Computed values

Cd5HgSe6 [Cm], I_{Se} (site 4 of 6), 1 in 18 | r2SCAN | substitution energy E_sub 0.92 eV
Ag2CuInSe4 [I-42m] | PBEsol | E_form -0.15 eV per atom
NiCu [Pnma], (100) surface, 10.5 Å film | PBEsol | density of states N(E) averaged over approximately EF ± 0.2 eV 1.260 states/eV per atom | highest spin magnetic moment among all atomic sites 0.535 Bohr magnetons
LiNbO2 [R3m], (11-20) surface plane, 8.7 Å film | MACE-MPA-0 (machine-learned potential) | surface energy γ 1.48 J/m²
RuZnCd5 [Immm] | PET-OMat-S (machine-learned potential) | atomic volume 20.3 Å^3/atom
NaRhS2 [P-3m1] | PBEsol | frequency of the lowest Γ-point optical mode (negative values denote imaginary frequencies) 123.5 cm⁻¹
Hf3Zr3PdSb2 [P31m] | r2SCAN | density of states N(E) averaged over approximately EF ± 0.4 eV 0.611 states/eV per atom
Y2Co5Ni5 [Pmmm], Pt_{Ni} (next to 4 Co and 4 Ni), 1 in 10 | HSE06 (remark: doubtful: the cells may be in different spin or electronic states, so their differences needn't come from the stated change) | density of states N(E) averaged over approximately EF ± 0.4 eV 0.322 states/eV per atom | spin polarization P close to the Fermi level -21.62 % | net spin magnetic moment per cell 21.95 Bohr magnetons | highest spin magnetic moment among all atomic sites 2.172 Bohr magnetons
ScPd2In2 [P-3m1], neutral Pd_{Sc}, 30-atom cell | mBEEF | density of states N(E) averaged over approximately EF ± 0.4 eV 0.378 states/eV per atom
MoW3Si4Ge4 [Immm] | PBEsol | density of states N(E) averaged over approximately EF ± 0.4 eV 0.196 states/eV per atom | alloy formation enthalpy from the Cmmm parent compounds MoSiGe and WSiGe 0.321 meV per atom
Zr7C3N4 [Cm], neutral Vac_{C} (site 1 of 3), 42-atom cell, from the pure elements | r2SCAN+D3(BJ) (remark: doubtful: it includes the strain energy of another functional's geometry) | ΔEf 1.92 eV
HfNiGe2 [P4/nmm], (100) surface plane, 7.6 Å film | SOGGA | E_vac − EF 4.22 eV
LaPdSn [P-62m], (10-10) surface, 6.6 Å film | TM (remark: doubtful: it includes the strain energy of another functional's geometry) | surface energy γ 1.35 J/m²
Ti3Cu2In3 [P-62m] | optB86b-vdW | density of states N(E) averaged over approximately EF ± 0.4 eV 0.830 states/eV per atom | spin polarization P close to the Fermi level -5.82 % | highest spin magnetic moment among all atomic sites 0.147 Bohr magnetons
Cr8N [P4_2/mnm], (100) surface plane, 16.5 Å film | HSE12 | E_vac − EF 4.71 eV
InGaSeTe [P6_3mc] | HSE06+D3 | atomic volume 30.7 Å^3/atom